At the hybrid DFT (HSE06) level, Ag3SbO4 (space group P4122, #91) (remark: doubtful: two programs disagree under PBEsol) shows an E_f of -0.6 eV/atom.
According to hybrid DFT (HSE06), Sr2AuBi (space group Fm-3m) has an E_f of -0.9 eV/atom.